Computed values

YCI, sheet by LDA → work function 4.50 eV
PtAu(11-20) surface (P-6m2, no. 187), d_slab = 8.3 Å by PBEsol → work function 5.29 eV